Simulation summary

r²SCAN run on amorphous InGaZnO4 with a low mass density of 5.24 g cm⁻³, Ga atom (bonded to 4 O; 3.98 Å from the defect) at an O vacancy holding one H (charge -1; as H on metal; the missing O was bonded to 2 In and 2 Zn; nearest metals In at 1.7 Å, Zn at 1.8 Å, In at 2.1 Å, Zn at 2.3 Å and Ga at 3.4 Å) (remark: such values missed their lab check; a learned potential made the glass; it may ionize in a larger cell; metals trap two of the electrons, and in HSE06 such forms are almost never as stable as charge +1) finished: quadrupole coupling C_Q of ⁷¹Ga = 5.5 MHz, field-gradient asymmetry η = 0.78